Calculated properties

GGA-PBEsol predicts that BP (space group No. 216) ([111] tensile deformation with full transverse and shear relaxation) has a true tensile stress (at 15% tensile strain) of 37.6 GPa, a true tensile stress (at 16.4% tensile strain) of 37.9 GPa, a true tensile stress (at 17.5% tensile strain) of 37.7 GPa, a true tensile stress (at 18.8% tensile strain) of 36.6 GPa and a true tensile stress (at 20% tensile strain) of 34.2 GPa.
r²SCAN predicts that O at the coincidence interface of Cu(001) with TiN(001) (substituting for Cu 0.8 Å from the interface plane, one solute atom per 0.83 nm², matched at 13:9 surface cells, rotated by 33.7°, TiN strained by 1.5% and 1.5%) (remark: not checked against measurements; an idealized interface, with no sites tried inside the TiN; may depend strongly on the coverage) has a segregation energy from an interstitial site in bulk Cu (negative if bound) of -2.01 eV.
HSE06 ΔSCF on r2SCAN geometries gives an In atom (with a share of the trapped electrons; neighbours O at 2.12, 2.22 and 2.29 Å; nearest metal Ga at 2.73 Å; 1.62 Å from the defect) at an O vacancy holding one H (charge -1; as H on metal; the missing O was bonded to 2 In and 1 Ga; nearest metals Ga at 1.6 Å, In at 1.6 Å, In at 2.8 Å, Ga at 3.2 Å and Zn at 3.5 Å) in a-InGaZnO (In:Ga:Zn = 2:1:2) (remark: not checked against measurements; a learned potential made the glass; it may ionize in a larger cell; metals trap two of the electrons, and in HSE06 such forms are almost never as stable as charge +1; without the cell's charged background, about 0.2 eV higher per unit of positive charge) a core-level In 3d binding-energy shift (relative to its element's mean in the defect-free film) of -0.32 eV.
CCSD(T)//ωB97X-D3(BJ) gives the gas-phase dissociative ionization e⁻ + Hnacnac → CH3NHCCHC(CH3)NCH3⁺ + CH3 + 2 e⁻ (parent molecule: N,N'-dimethyl-2,4-pentanediimine (enamine)) a thermochemical threshold energy at 0 K of 10.10 eV.